Computed values

acetic acid adsorbed on GaN(10-10), with one OH on each top Ga and one H on each top N, molecular adsorption, coverage 1.01 nm⁻² / rev-vdW-DF2//r2SCAN+rVV10 (remark: not checked against measurements) / E<sub>ads</sub> (negative for stable adsorption) -0.87 eV
PH<sub>3</sub>/GaP(110) adsorption system with a bare substrate, molecular adsorption, coverage 0.80 nm⁻² / HSE06-D3//r2SCAN+rVV10 (remark: the same calculation in r2SCAN+rVV10 missed its lab check) / E<sub>ads</sub> (negative for stable adsorption) -1.01 eV
CH<sub>3</sub>OH/Rh(211) (methylcyclopentadienyl precoverage 1.7 nm⁻²), surface cell area 1.78 nm² / RPBE//rev-vdW-DF2 (remark: the same calculation in rev-vdW-DF2 missed its lab check on clean surfaces; the layer has a lower arrangement that the search missed) / adsorption energy (negative values indicate binding) -0.12 eV
Pt(111) with adsorbed HCN / RPBE//rev-vdW-DF2 (remark: the same calculation in rev-vdW-DF2 missed its lab check) / adsorption energy (negative values indicate binding) -0.47 eV / formation energy (gas-phase references: CH<sub>4</sub>, NH<sub>3</sub>, H<sub>2</sub>) 2.73 eV
O<sub>3</sub> adsorbed on Ir(211) precovered with 1.6 hfac per nm², 1.82 nm² cell, hfac: hexafluoroacetylacetonate / RPBE//rev-vdW-DF2 (remark: the same calculation in rev-vdW-DF2 missed its lab check on clean surfaces; an adsorbed state may be short-lived; only a state on top of the layer, and a chemisorbed one may have been missed; it may split as it lands) / adsorption energy (negative values indicate binding) 0.09 eV
MoOF<sub>4</sub> adsorbed on Mo(110) with an Al precoverage of 14.3 nm⁻², surface cell area 1.12 nm² / r2SCAN+rVV10//rev-vdW-DF2 (remark: the same calculation in rev-vdW-DF2 missed its lab check on clean surfaces; an adsorbed state may be short-lived; it may split as it lands) / adsorption energy (negative values indicate binding) -4.27 eV / adsorption energy relative to that on the clean surface (positive = destabilized) -0.08 eV
atomic F on TaSi<sub>2</sub>(10-12), Si termination, precovered by 15.7 Si per nm², surface cell area 1.53 nm² / rev-vdW-DF2 (remark: this method missed its lab check on clean surfaces; the layer has a lower arrangement that the search missed; the layer is metastable) / adsorption energy (negative values indicate binding) -5.52 eV
CH<sub>3</sub>CH<sub>2</sub>CH<sub>3</sub>* on Al/Cu-terminated θ-CuAl<sub>2</sub>(101) / r2SCAN+rVV10//rev-vdW-DF2 (remark: the same calculation in rev-vdW-DF2 missed its lab check) / adsorption energy (negative values indicate binding) -0.28 eV / formation energy referenced to gas-phase CH<sub>4</sub> and H<sub>2</sub> 1.23 eV
SiH4 adsorbed on Si-terminated CoSi2(111) precovered with 9.9 Cl per nm², 1.12 nm² cell / RPBE//rev-vdW-DF2 (remark: the same calculation in rev-vdW-DF2 missed its lab check on clean surfaces; the surface itself rearranges; the layer has a lower arrangement that the search missed; may include a further rebuilding of the surface) / adsorption energy (negative values indicate binding) 0.09 eV / adsorption energy relative to that on the clean surface (positive = destabilized) 0.00 eV
SiCl4 adsorbed on Si-terminated Mo3Si(110) precovered with 4.4 Cl per nm², 1.35 nm² cell / RPBE//rev-vdW-DF2 (remark: the same calculation in rev-vdW-DF2 missed its lab check on clean surfaces) / adsorption energy (negative values indicate binding) 0.51 eV
SiH<sub>3</sub>Cl* on Si-terminated C54-TiSi<sub>2</sub>(111) precovered by I* at 5.9 nm⁻², surface cell area 1.36 nm² / r2SCAN+rVV10//rev-vdW-DF2 (remark: the same calculation in rev-vdW-DF2 missed its lab check on clean surfaces; the layer has a lower arrangement that the search missed) / adsorption energy (negative values indicate binding) -0.28 eV
SiH2Cl2 adsorbed on Ru/Si-terminated CsCl-type RuSi(110) precovered with 16.5 Ru per nm², surface cell area 0.97 nm² / RPBE//rev-vdW-DF2 (remark: the same calculation in rev-vdW-DF2 missed its lab check on clean surfaces; the program warned about an electronic state; an adsorbed state may be short-lived; it may split as it lands) / adsorption energy (negative values indicate binding) 0.27 eV
Ru(CO)<sub>4</sub> adsorbed on Al-terminated RuAl(100) precovered with 13.0 H per nm², surface cell area 1.07 nm² / optB88-vdW//rev-vdW-DF2 (remark: the same calculation in rev-vdW-DF2 missed its lab check on clean surfaces; the layer rearranges into a higher form than its reference, and a lower one may exist; it may split as it lands) / adsorption energy (negative values indicate binding) -2.90 eV / adsorption energy relative to that on the clean surface (positive = destabilized) 0.21 eV
CH<sub>3</sub> on aluminum-terminated D0₂₃-structured ZrAl<sub>3</sub>(110) / rev-vdW-DF2 (remark: this method missed its lab check) / adsorption energy (negative values indicate binding) -2.19 eV / formation energy referenced to gas-phase CH<sub>4</sub> and H<sub>2</sub> 0.27 eV
CH<sub>4</sub> on CH<sub>3</sub>-precovered Ru(10-15) (7.4 CH<sub>3</sub>/nm²), surface cell area 1.35 nm² / rev-vdW-DF2 (remark: this method missed its lab check on clean surfaces) / adsorption energy (negative values indicate binding) -0.19 eV / adsorption energy relative to that on the clean surface (positive = destabilized) 0.11 eV
Al(CH<sub>3</sub>)<sub>2</sub>Cl on the Al-precovered (14.3 atoms nm⁻²), Al/Co-terminated CoAl(110) surface, surface cell area 0.91 nm² / RPBE//rev-vdW-DF2 (remark: the same calculation in rev-vdW-DF2 missed its lab check on clean surfaces; it may split as it lands) / adsorption energy (negative values indicate binding) -0.95 eV